First-principles data

tetragonal AlTiN₂ in I4₁/amd, N-vacancy-assisted migration of N-site Ir, an ordered alloy by PBEsol on r2SCAN geometries (remark: the same calculation in r2SCAN missed its lab check; diffusion in real samples may be far faster) → activation energy of diffusion with equilibrium vacancies (against N2) 6.16 eV
hexagonal WC in P-6m2, vacancy-assisted Os migration, on W's site, paired with a vacancy of W, rich limits set by the pure elements or spontaneous vacancies, ignoring other compounds by optB86b-vdW on r2SCAN geometries (remark: the same calculation in r2SCAN missed its lab check; diffusion in real samples may be far faster) → activation energy of diffusion with equilibrium vacancies (W-rich) 10.41 eV, activation energy of diffusion with equilibrium vacancies (C-rich) 9.92 eV
RhAl in Pm-3m, Sc migration by the vacancy mechanism, on Rh's site, paired with a vacancy of Rh, rich limits set by the pure elements or spontaneous vacancies, ignoring other compounds by PBEsol on r2SCAN geometries (remark: the same calculation in r2SCAN missed its lab check; may not be converged with the cell's size; an upper bound; diffusion in real samples may be far faster) → activation energy of diffusion with equilibrium vacancies (Rh-rich) 5.42 eV, activation energy of diffusion with equilibrium vacancies (Al-rich) 3.49 eV
cubic AlOs in Pm-3m, vacancy-assisted Y migration, on Al's site, paired with a vacancy of Al, rich limits set by the pure elements or spontaneous vacancies, ignoring other compounds by RPBE on r2SCAN geometries (remark: the same calculation in r2SCAN missed its lab check; an upper bound; diffusion in real samples may be far faster) → activation energy of diffusion with equilibrium vacancies (Os-rich) 5.40 eV, activation energy of diffusion with equilibrium vacancies (Al-rich) 6.12 eV
cubic AlSc in Pm-3m, vacancy-assisted Ti migration, on Al's site, paired with a vacancy of Al, rich limits set by the pure elements or spontaneous vacancies, ignoring other compounds by DFT-r2SCAN (remark: this method missed its lab check; the whole cell distorts, so it may depend on the cell's size; an upper bound; diffusion in real samples may be far faster) → activation energy of diffusion with equilibrium vacancies (Sc-rich) 3.47 eV, activation energy of diffusion with equilibrium vacancies (Al-rich) 4.45 eV
cubic ZrC in Fm-3m, vacancy-assisted In migration, on C's site, paired with a vacancy of C, rich limits set by the pure elements or spontaneous vacancies, ignoring other compounds by RPBE on r2SCAN geometries (remark: the same calculation in r2SCAN missed its lab check; diffusion in real samples may be far faster) → activation energy of diffusion with equilibrium vacancies (Zr-rich) 3.04 eV, activation energy of diffusion with equilibrium vacancies (C-rich) 3.92 eV
hexagonal NbN in P-6m2, vacancy-assisted Ca migration, on Nb's site, paired with a vacancy of Nb, rich limits set by the pure elements or spontaneous vacancies, ignoring other compounds by optB86b-vdW on r2SCAN geometries (remark: the same calculation in r2SCAN missed its lab check; a structure wasn't relaxed in its final electronic state; diffusion in real samples may be far faster) → activation energy of diffusion with equilibrium vacancies (Nb-rich) 6.07 eV, activation energy of diffusion with equilibrium vacancies (N-rich) 3.40 eV
Nb4N3 in I4/mmm, Hf migration by the vacancy mechanism, on Nb's site, paired with a vacancy of Nb, rich limits set by the pure elements or spontaneous vacancies, ignoring other compounds by DFT-r2SCAN (remark: this method missed its lab check; diffusion in real samples may be far faster) → activation energy of diffusion with equilibrium vacancies (Nb-rich) 5.59 eV, activation energy of diffusion with equilibrium vacancies (N-rich) 3.96 eV
tetragonal MoSi₂ in I4/mmm, vacancy-assisted vanadium migration, on Mo's site, paired with a vacancy of Mo, rich limits set by the pure elements or spontaneous vacancies, ignoring other compounds by PBEsol on r2SCAN geometries (remark: the same calculation in r2SCAN missed its lab check; may not be converged with the cell's size; an upper bound; diffusion in real samples may be far faster) → activation energy of diffusion with equilibrium vacancies (Mo-rich) 10.04 eV, activation energy of diffusion with equilibrium vacancies (Si-rich) 8.23 eV
hexagonal HfB₂ in P6/mmm, vacancy-assisted Be migration, on Hf's site, paired with a vacancy of Hf, rich limits set by the pure elements or spontaneous vacancies, ignoring other compounds by PBEsol on r2SCAN geometries (remark: the same calculation in r2SCAN missed its lab check; may not be converged with the cell's size; diffusion in real samples may be far faster) → activation energy of diffusion with equilibrium vacancies (Hf-rich) 9.92 eV, activation energy of diffusion with equilibrium vacancies (B-rich) 6.68 eV
orthorhombic TiSi in Pnma, vacancy-assisted vanadium migration, on Ti's site, paired with a vacancy of Ti, axes b < c < a, rich limits set by the pure elements or spontaneous vacancies, ignoring other compounds by optB86b-vdW on r2SCAN geometries (remark: the same calculation in r2SCAN missed its lab check; diffusion in real samples may be far faster) → activation energy of diffusion with equilibrium vacancies (Ti-rich) 6.47 eV, activation energy of diffusion with equilibrium vacancies (Si-rich) 4.92 eV
cubic RuSi in Pm-3m, vacancy-assisted vanadium migration, on Ru's site, paired with a vacancy of Ru, rich limits set by the pure elements or spontaneous vacancies, ignoring other compounds by PBEsol on r2SCAN geometries (remark: the same calculation in r2SCAN missed its lab check; an upper bound; diffusion in real samples may be far faster) → activation energy of diffusion with equilibrium vacancies (Ru-rich) 4.99 eV, activation energy of diffusion with equilibrium vacancies (Si-rich) 4.07 eV
cubic TiN in Fm-3m, vacancy-assisted Sb migration, on N's site, paired with a vacancy of N, rich limits set by the pure elements or spontaneous vacancies, ignoring other compounds by optB86b-vdW on r2SCAN geometries (remark: the same calculation in r2SCAN missed its lab check; diffusion in real samples may be far faster) → activation energy of diffusion with equilibrium vacancies (Ti-rich) 2.82 eV, activation energy of diffusion with equilibrium vacancies (N-rich) 5.33 eV
Ti2AlC in P63/mmc, W migration by the vacancy mechanism, starting from W on Al's site and a vacancy of Al, whose lowest pair has W moved to Ti's site by PBEsol on r2SCAN geometries (remark: the same calculation in r2SCAN missed its lab check; diffusion in real samples may be far faster) → activation energy of diffusion with equilibrium vacancies (against bulk Al) 3.77 eV
HfN in Fm-3m, Cd migration by the vacancy mechanism, on N's site, paired with a vacancy of N, rich limits set by the pure elements or spontaneous vacancies, ignoring other compounds by PBEsol on r2SCAN geometries (remark: the same calculation in r2SCAN missed its lab check; diffusion in real samples may be far faster) → activation energy of diffusion with equilibrium vacancies (Hf-rich) 3.00 eV, activation energy of diffusion with equilibrium vacancies (N-rich) 4.89 eV
hexagonal TaSi₂ in P6₂22, vacancy-assisted Rh migration, on Si's site, paired with a vacancy of Si, rich limits set by the pure elements or spontaneous vacancies, ignoring other compounds by RPBE on r2SCAN geometries (remark: the same calculation in r2SCAN missed its lab check; diffusion in real samples may be far faster) → activation energy of diffusion with equilibrium vacancies (Ta-rich) 1.78 eV, activation energy of diffusion with equilibrium vacancies (Si-rich) 2.45 eV
hexagonal VN in P-6m2, vacancy-assisted Ga migration, on N's site, paired with a vacancy of N, rich limits set by the pure elements or spontaneous vacancies, ignoring other compounds by optB86b-vdW on r2SCAN geometries (remark: the same calculation in r2SCAN missed its lab check; a structure wasn't relaxed in its final electronic state; an upper bound; diffusion in real samples may be far faster) → activation energy of diffusion with equilibrium vacancies (V-rich) 3.85 eV, activation energy of diffusion with equilibrium vacancies (N-rich) 6.58 eV
orthorhombic TiSi₂ in Fddd, vacancy-assisted Be migration, on Si's site, paired with a vacancy of Si, axes a < b < c, rich limits set by the pure elements or spontaneous vacancies, ignoring other compounds by optB86b-vdW on r2SCAN geometries (remark: the same calculation in r2SCAN missed its lab check; diffusion in real samples may be far faster) → activation energy of diffusion with equilibrium vacancies (Ti-rich) 2.36 eV, activation energy of diffusion with equilibrium vacancies (Si-rich) 3.19 eV
cubic NiSi₂ in Fm-3m, Ni vacancy diffusion, self-diffusion, rich limits set by the pure elements or spontaneous vacancies, ignoring other compounds by PBEsol on r2SCAN geometries (remark: the same calculation in r2SCAN missed its lab check; diffusion in real samples may be far faster) → activation energy of diffusion with equilibrium vacancies (Ni-rich) 5.63 eV, activation energy of diffusion with equilibrium vacancies (Si-rich) 4.28 eV
hexagonal Os in P6₃/mmc, vacancy-assisted vanadium migration, on Os's site, paired with a vacancy of Os by DFT-r2SCAN (remark: this method missed its lab check on differences between solutes) → activation energy of diffusion with equilibrium vacancies 6.40 eV, activation energy of diffusion at a fixed vacancy concentration 3.12 eV
hexagonal TaN in P-6m2, vacancy-assisted Y migration, on Ta's site, paired with a vacancy of Ta, rich limits set by the pure elements or spontaneous vacancies, ignoring other compounds by RPBE on r2SCAN geometries (remark: the same calculation in r2SCAN missed its lab check; diffusion in real samples may be far faster) → activation energy of diffusion with equilibrium vacancies (Ta-rich) 5.86 eV, activation energy of diffusion with equilibrium vacancies (N-rich) 3.98 eV
hexagonal Ti₅Si₃ in P6₃/mcm, vacancy-assisted Rh migration, on Ti's site, paired with a vacancy of Ti, rich limits set by the pure elements or spontaneous vacancies, ignoring other compounds by PBEsol on r2SCAN geometries (remark: the same calculation in r2SCAN missed its lab check; diffusion in real samples may be far faster) → activation energy of diffusion with equilibrium vacancies (Ti-rich) 5.60 eV, activation energy of diffusion with equilibrium vacancies (Si-rich) 4.26 eV
tetragonal Al₃Ru₂ in I4/mmm, vacancy-assisted Ni migration, on Ru's site, paired with a vacancy of Ru, rich limits set by the pure elements or spontaneous vacancies, ignoring other compounds by RPBE on r2SCAN geometries (remark: the same calculation in r2SCAN missed its lab check; an upper bound; diffusion in real samples may be far faster) → activation energy of diffusion with equilibrium vacancies (Ru-rich) 5.16 eV, activation energy of diffusion with equilibrium vacancies (Al-rich) 3.48 eV
hexagonal AlTi₂N in P6₃/mmc, vacancy-assisted Au migration, on Al's site, paired with a vacancy of Al by RPBE on r2SCAN geometries (remark: the same calculation in r2SCAN missed its lab check; diffusion in real samples may be far faster) → activation energy of diffusion with equilibrium vacancies (against bulk Al) 3.65 eV
cubic Nb in Im-3m, vacancy-assisted Hf migration, on Nb's site, paired with a vacancy of Nb by optB86b-vdW on r2SCAN geometries (remark: the same calculation in r2SCAN missed its lab check on differences between solutes) → activation energy of diffusion with equilibrium vacancies 3.09 eV, activation energy of diffusion at a fixed vacancy concentration 0.29 eV
MoC in P-6m2, Be migration by the vacancy mechanism, on C's site, paired with a vacancy of C, rich limits set by the pure elements or spontaneous vacancies, ignoring other compounds by optB86b-vdW on r2SCAN geometries (remark: the same calculation in r2SCAN missed its lab check; diffusion in real samples may be far faster) → activation energy of diffusion with equilibrium vacancies (Mo-rich) 3.62 eV, activation energy of diffusion with equilibrium vacancies (C-rich) 4.07 eV
orthorhombic Mo₂C in Pbcn, vacancy-assisted Sn migration, on Mo's site, paired with a vacancy of Mo, axes a < c < b, rich limits set by the pure elements or spontaneous vacancies, ignoring other compounds by DFT-r2SCAN (remark: this method missed its lab check; diffusion in real samples may be far faster) → activation energy of diffusion with equilibrium vacancies (Mo-rich) 4.93 eV, activation energy of diffusion with equilibrium vacancies (C-rich) 4.68 eV
cubic AlRu in Pm-3m, vacancy-assisted Ge migration, starting from Ge on Ru's site and a vacancy of Ru, whose lowest pair has Ge moved to Al's site, rich limits set by the pure elements or spontaneous vacancies, ignoring other compounds by optB86b-vdW on r2SCAN geometries (remark: the same calculation in r2SCAN missed its lab check; an upper bound; diffusion in real samples may be far faster) → activation energy of diffusion with equilibrium vacancies (Ru-rich) 3.43 eV, activation energy of diffusion with equilibrium vacancies (Al-rich) 2.17 eV
cubic CoSi₂ in Fm-3m, vacancy-assisted Y migration, on Co's site, paired with a vacancy of Co, rich limits set by the pure elements or spontaneous vacancies, ignoring other compounds by DFT-r2SCAN (remark: this method missed its lab check; diffusion in real samples may be far faster) → activation energy of diffusion with equilibrium vacancies (Co-rich) 3.31 eV, activation energy of diffusion with equilibrium vacancies (Si-rich) 2.08 eV
hexagonal AlV₂C in P6₃/mmc, vacancy-assisted Mg migration, on Al's site, paired with a vacancy of Al by DFT-r2SCAN (remark: this method missed its lab check; diffusion in real samples may be far faster) → activation energy of diffusion with equilibrium vacancies (against bulk Al) 3.94 eV
orthorhombic IrSi in Pnma, vacancy-assisted Hf migration, on Ir's site, paired with a vacancy of Ir, axes b < a < c, rich limits set by the pure elements or spontaneous vacancies, ignoring other compounds by DFT-r2SCAN (remark: this method missed its lab check; diffusion in real samples may be far faster) → activation energy of diffusion with equilibrium vacancies (Ir-rich) 4.27 eV, activation energy of diffusion with equilibrium vacancies (Si-rich) 2.81 eV
cubic NbC in Fm-3m, vacancy-assisted Ni migration, on C's site, paired with a vacancy of C, rich limits set by the pure elements or spontaneous vacancies, ignoring other compounds by optB86b-vdW on r2SCAN geometries (remark: the same calculation in r2SCAN missed its lab check; diffusion in real samples may be far faster) → activation energy of diffusion with equilibrium vacancies (Nb-rich) 2.63 eV, activation energy of diffusion with equilibrium vacancies (C-rich) 2.76 eV